Calculated properties

| Compound | Symmetry | Case | Functional | Remark | Result |
|---|---|---|---|---|---|
| amorphous InGaZnO$_{4}$ | - | Zn atom (bonded to 4 O; to 5 O without the defect; 2.80 Å from the defect) at an O vacancy holding one H (charge +1; as H on metal; the missing O was bonded to 1 In, 1 Ga and 2 Zn; nearest metals Ga at 1.9 Å, In at 2.3 Å, Zn at 2.6 Å, Zn at 3.1 Å and In at 3.6 Å) | DFT (r2SCAN) | not checked against measurements; a learned potential made the glass; includes a lasting rearrangement of the glass; without the cell's charged background, about 0.2 eV higher per unit of positive charge; with the core hole its sign may differ | initial-state zinc 1s core-electron binding energy minus its mean value in the film without defects 0.32 eV; initial-state Zn 1s core-level binding energy shift relative to the same atom in the defect-free structure 0.29 eV |
| the gas-phase ion-pair formation e⁻ + (CH2SiH2)3 → C3H11Si3⁺ (SMILES [CH]1[SiH2]C[SiH2]C[SiH2]1) (rearranged) + H⁻ + e⁻ | - | parent molecule: 1,3,5-trisilacyclohexane | CCSD(T)//ωB97X-D3(BJ) | not checked against measurements | thermochemical threshold at 0 K 9.40 eV |
| thermal ALD of molybdenum films on Mo(110) from MoF6, with (CH3)2NNH2 as the second reactant | - | doses: 10 Pa for 2 s then 100 Pa for 10 s, with 5 s purges | a mean-field microkinetic model on optB88-vdW//rev-vdW-DF2 (worse than guessing on published processes) | this model missed its lab check; no growth of Mo, with solid MoF3 favoured; that may be false, as this functional puts deposition too far uphill | net number of Mo atoms deposited per unit area per cycle at 100 °C 0.00 atoms/nm²; net number of Mo atoms deposited per unit area per cycle at 200 °C 0.00 atoms/nm²; net number of Mo atoms deposited per unit area per cycle at 300 °C 0.00 atoms/nm²; net number of Mo atoms deposited per unit area per cycle at 400 °C 0.00 atoms/nm² |
| the gas-phase dissociation HfCp(OH)2 → Hf(OH)2 + Cp | - | - | ωB97M-V//ωB97X-D3(BJ) | not checked against measurements | ΔE$_{diss}$(0 K) 4.14 eV |
| amorphous In-Zn mixed oxide with a molar In-to-Zn ratio of 1:5 | - | O atom (bonded to 1 In and 3 Zn; 3.27 Å from the defect) at an O vacancy (charge 0; the missing O was bonded to 4 Zn; nearest metals Zn at 1.5 Å, Zn at 1.8 Å, Zn at 2.0 Å, Zn at 2.4 Å and Zn at 3.2 Å) | HSE06 on r2SCAN geometries | such values missed their lab check; a learned potential made the glass | ¹⁷O quadrupole coupling constant (C_Q) -1.97 MHz |
| amorphous In-Ga mixed oxide with a molar In-to-Ga ratio of 3:1 | - | O atom (bonded to 4 In; 3.15 Å from the defect) at an O vacancy (charge +2; the missing O was bonded to 4 In and 1 Ga; nearest metals Ga at 2.2 Å, In at 2.2 Å, In at 2.4 Å, In at 2.5 Å and In at 2.6 Å) | DFT (r2SCAN) | not checked against measurements; a learned potential made the glass; includes a lasting rearrangement of the glass; without the cell's charged background, about 0.2 eV higher per unit of positive charge; with the core hole its sign may differ | initial-state oxygen 1s core-electron binding energy minus its mean value in the film without defects 0.14 eV; initial-state O 1s core-level binding energy shift relative to the same atom in the defect-free structure -0.11 eV |
| amorphous indium gallium zinc oxide with an atomic ratio of In:Ga:Zn = 1:1:2 | - | O atom (bonded to 2 In and 1 Zn at 1.85 to 2.09 Å), defect-free, quenched sample 1 | DFT (r2SCAN) | such values missed their lab check; a learned potential made the glass | ¹⁷O quadrupole coupling constant (C_Q) 5.37 MHz; EFG asymmetry parameter η 0.34 |
| P–K pair (neutral atoms, isolated) | - | lowest electronic state found | scalar-relativistic r2SCAN | - | highest occupied molecular orbital energy at a separation of 0.45 Å -7.03 eV; highest occupied molecular orbital energy at a separation of 0.5 Å -5.88 eV; highest occupied molecular orbital energy at a separation of 0.6 Å -3.83 eV; highest occupied molecular orbital energy at a separation of 0.7 Å -3.09 eV; highest occupied molecular orbital energy at a separation of 0.8 Å -3.94 eV; highest occupied molecular orbital energy at a separation of 0.9 Å -3.54 eV |
| AlMe2Cl adsorbed on fluorinated anatase TiO2(001), with 4.7 terminal F per nm² | - | coverage 0.78 per nm², intact | ωB97M-V//r2SCAN+rVV10 | not checked against measurements; the real surface's reconstruction is left out | ΔE$_{ads}$ relative to ½ [Al(CH3)2Cl]2(g) -0.88 eV |
| hydroxylated monoclinic HfO2(-111), with 2.3 terminal OH, 2.3 bridging OH and 2.3 H2O per nm² | - | surface Hf atom (bonded to 6 O; 2.1 Å below the surface's top heavy atom; one of 3 alike) | r2SCAN on r2SCAN+rVV10 geometries | - | atoms-in-molecules (AIM) charge on Hf in the ground state 2.64 e; Bader charge on core-ionised Hf, counting the hole's positive charge 2.78 e |
| silicon nitride wet-etch step in which aqueous F⁻ with NH$_{4}$⁺ breaks the Si-N bond of the model cluster Si(NH$_{2}$)$_{3}$-N(SiH$_{3}$)$_{2}$ | - | 3 further explicit waters, etchant at 1 mol/L, its parts already together, an alternative to the lowest path found, associative path | PBE0-D3(BJ)/SMD//B3LYP-D4 | this method missed its lab check; ωB97M-V's Si-N barriers are far below those from measured etch rates | Gibbs free energy barrier at 25 °C (largest rise from the reactants or any preceding minimum) 83.0 kJ/mol |
| cubic Si | Fd$\bar{3}$m | in shear on (001) along [100], other stresses relaxed | RPBE | not checked against measurements; in r2SCAN an instability sets in before the peak | shear strain (engineering) at peak stress 24.5 % |
| bare tungsten(110) | - | HfI4 adsorbed on a full inhibitor layer of pyridine (bound by pyridine → C5H4N* + ½ H2; 4.7 per nm²), less one molecule per cell,, 1.48 nm² cell | r2SCAN+rVV10 | not checked against measurements; it binds more strongly between the inhibitors | energy change on adsorption of the intact molecule (negative if bound) -1.22 eV |
| gas-phase dissociation NHSiMe3⁻ → SiMe3 + NH⁻ | - | parent molecule: trimethylsilylaminyl radical | ωB97M-V//ωB97X-D3(BJ) | not checked against measurements | energy of dissociation at 0 K 5.49 eV |
| gaseous SiH3Cl | - | name: chlorosilane | binary-encounter-Bethe (BEB) theory on Hartree-Fock orbitals with an ωB97M-V threshold | - | maximum of the total ionization cross section σ$_{ion}$(E) for electron collisions 7.47 Å² |
| (0001) surface of β-Si$_{3}$N$_{4}$ covered by 6.0 NH$_{2}$ and 6.0 NH per nm² | - | reaction N-SiH(NMe2)2* + NH3 → N-SiH(NH2)(NMe2)* + HNMe2 (co-reactant's ligand exchange; following N-H* + SiH(NMe2)3 → N-SiH(NMe2)2* + HNMe2; the grafted Si is bonded to one NH of the surface), 1.50 nm² cell | transition-state theory on RPBE//r2SCAN+rVV10 | r2SCAN+rVV10 missed its lab check on barriers | base-10 logarithm of the per-site rate (s⁻¹, per free site) of barrier crossing from the gas at 1 Torr and 100 °C -22.7; base-10 logarithm of the per-site rate (s⁻¹, per free site) of barrier crossing from the gas at 1 Torr and 200 °C -17.7; base-10 logarithm of the per-site rate (s⁻¹, per free site) of barrier crossing from the gas at 1 Torr and 300 °C -14.3; base-10 logarithm of the per-site rate (s⁻¹, per free site) of barrier crossing from the gas at 1 Torr and 400 °C -12.0 |